Formula; Symmetry; System; Theory; Result
monoclinic Mg4Y6AlZn; P2/c; 2 + 2 superlattice; r2SCAN; "crystal density 3.864 g/cc; mean nearest-neighbor separation 3.187 angstrom; a-axis length 6.466 angstrom; lattice parameter b 10.53 angstrom; c-axis lattice parameter 9.127 angstrom; β (conventional cell) 90.00 degrees"
monoclinic Ba2CPNI2; Cm; -; r2SCAN; "crystal density 4.015 g/cc; mean nearest-neighbor separation 2.442 angstrom; a-axis length 11.19 angstrom; lattice parameter b 5.138 angstrom; c-axis lattice parameter 8.478 angstrom; β (conventional cell) 96.43 degrees"
tetragonal V2Cu2AlIn; P4/nmm; 2 + 2 superlattice; r2SCAN; "crystal density 7.176 g/cc; mean nearest-neighbor separation 2.558 angstrom; a-axis length 3.123 angstrom; c-axis lattice parameter 17.59 angstrom; mean Al–neighbor distance (14 nearest neighbors) 2.786 angstrom; mean In–neighbor distance (14 nearest neighbors) 2.920 angstrom"
tetragonal MnCr; P4/nmm; 2 + 2 superlattice; r2SCAN; "crystal density 8.145 g/cc; mean nearest-neighbor separation 2.352 angstrom; a-axis length 2.787 angstrom; c-axis lattice parameter 5.613 angstrom; mean Cr–neighbor distance (8 nearest neighbors) 2.411 angstrom; mean Mn–neighbor distance (8 nearest neighbors) 2.432 angstrom"
tetragonal TiSnS4; I-4; 1 + 1 superlattice; r2SCAN; "crystal density 3.038 g/cc; mean nearest-neighbor separation 2.297 angstrom; a-axis length 5.631 angstrom; c-axis lattice parameter 10.16 angstrom; mean Sn–neighbor distance (4 nearest neighbors) 2.410 angstrom; mean Ti–neighbor distance (4 nearest neighbors) 2.274 angstrom"
tetragonal FePtNiCu; I-4m2; -; r2SCAN; "crystal density 12.42 g/cc; mean nearest-neighbor separation 2.580 angstrom; a-axis length 3.753 angstrom; c-axis lattice parameter 7.083 angstrom; mean Ni–neighbor distance (12 nearest neighbors) 2.605 angstrom"
cubic HfFe2Al; Fm-3m; -; PBEsol; "crystal density 10.03 g/cc; mean nearest-neighbor separation 2.574 angstrom; a-axis length 5.944 angstrom; mean Hf–neighbor distance (8 nearest neighbors) 2.574 angstrom"
Mg5Cd5Y2; Pmmm; 1 + 1 superlattice; r2SCAN; "crystal density 5.193 g/cc; mean nearest-neighbor separation 3.057 angstrom; a-axis length 4.388 angstrom; lattice parameter b 4.743 angstrom; c-axis lattice parameter 13.23 angstrom; mean Mg–neighbor distance (12 nearest neighbors) 3.188 angstrom"